First-principles data

## F-43m InP with [Y_In] = 1.2×10²¹ cm⁻³ (6.25% of In sites), non-SOC calculation, ordered array of charge-neutral dopants, undoped r2SCAN+rVV10 cell parameters
LAK on r2SCAN geometries results
remark: the same calculation in HSE06 missed its lab check
calculated doping-induced band gap change between the host-like band edges: 0.242 eV